Calculations on Na on Mg's site next to a vacancy of Mg in MgO (Fm-3m) (in the lowest form on its migration path) with GGA-PBEsol (remark: the pair may not be bound; a rival form or path lies close; not checked against measurements) yield a lowest principal value of the elastic dipole (positive if it expands the crystal) (charge -3, Fermi level at the valence band top) of 12.0 eV, a middle principal value of the elastic dipole (positive if it expands the crystal) (charge -3, Fermi level at the valence band top) of 12.2 eV and a highest principal value of the elastic dipole (positive if it expands the crystal) (charge -3, Fermi level at the valence band top) of 14.0 eV.
With DD-r2SCAN, we obtain for a Pd-on-Ga substitution in monoclinic Ga₂O₃ (in its lowest form at each charge) (remark: not checked against measurements) a lowest principal value of the elastic dipole (positive if it expands the crystal) (charge +1, Fermi level at the valence band top) of 0.5 eV, a middle principal value of the elastic dipole (positive if it expands the crystal) (charge +1, Fermi level at the valence band top) of 2.2 eV and a highest principal value of the elastic dipole (positive if it expands the crystal) (charge +1, Fermi level at the valence band top) of 2.7 eV.
Calculations on a vacancy of O next to interstitial H in bixbyite In2O3 (Ia-3) (in its lowest form at each charge) with DD-r2SCAN (remark: the pair may not be bound; not checked against measurements) yield a lowest principal value of the elastic dipole (positive if it expands the crystal) (charge +3, Fermi level at the valence band top) of 7.5 eV, a middle principal value of the elastic dipole (positive if it expands the crystal) (charge +3, Fermi level at the valence band top) of 10.7 eV and a highest principal value of the elastic dipole (positive if it expands the crystal) (charge +3, Fermi level at the valence band top) of 12.6 eV.
With DD-r2SCAN, we obtain for Hg on Ga's site in wurtzite GaN (P63mc) (in its lowest form at each charge) (remark: not checked against measurements) a lowest principal value of the elastic dipole (positive if it expands the crystal) (charge 0) of 9.6 eV, a middle principal value of the elastic dipole (positive if it expands the crystal) (charge 0) of 14.2 eV and a highest principal value of the elastic dipole (positive if it expands the crystal) (charge 0) of 15.4 eV.